Calculated properties

Q: What does DFT-LDA give for B2 CoAl (Pm-3m)?
A: The formation energy is -0.69 eV/atom.
When it is measured, the formation enthalpy is -26.4 kcal/mol (CsCl type).

Q: What does PET-OMat-S (machine-learned potential) give for HfZrMo4N6 (P3m1)?
A: The bulk modulus is 288 GPa.